DFT results

In3Ge (space group Fm-3m) was studied in DFT-PBEsol, where its heat of formation equals 0.10 eV/atom.
PdAuAgIn (space group F-43m) (+1.5% biaxial strain in the (111) plane) was studied in DFT (LDA), where its cell volume per atom equals 16.9 Å³/atom.
CaCu5 (space group F-43m) was studied in MACE-MPA-0 (machine-learned potential), where its cell volume per atom equals 14.9 Å³/atom.
Within AM05, a sheet of TaNbS2Se2 (+1.6% biaxial strain in its plane) is found to have an electronic DOS in a window of about ±0.2 eV centered on the Fermi energy of 0.536 states/eV per atom, an E_strain of 5.267 meV per atom and a mean in-plane 2D stress (positive = tensile) of 1.604 N/m.
In experiments on unstrained TiO2 (brookite, Pbca), the band gap is 3.0 eV. Within GFN1-xTB (tight binding), brookite TiO2 (space group Pbca) (+1% biaxial strain in the (001) plane) is found to have a calculated electronic band gap of 2.06 eV.
O3-NaCoO2 (space group R-3m) was studied in WC, where its cell volume per atom equals 9.4 Å³/atom.
Within vdW-DF-cx, Si-II is found to have an electronic DOS in a window of about ±0.2 eV centered on the Fermi energy of 0.359 states/eV per atom and a mean Fermi velocity ⟨v_F⟩ of 12.52 10⁵ m/s.
BaMnAsBi (space group I4/mmm) was studied in vdW-DF-C09, where its net magnetic moment μ equals 0.00 μB per atom.